Calculated properties

Within DFT (r2SCAN), Ru_Ti at the unstable stacking fault along the 1/3[-12-10] slip path on (10-10) in Ti (No. 194) (remark: this method probably overstates the magnetism) is found to have a magnetic moment of Ru at the site nearest the fault plane of 0.01 Bohr magnetons and a magnetic moment of the ruthenium atom at a site remote from the fault plane of 0.00 Bohr magnetons. Within optB86b-vdW on r2SCAN geometries, Ru substituting for Si in Pd2Si (No. 189) (most favorable crystallographically distinct site) is found to have a Ru site moment, m(Ru) of 0 Bohr magnetons.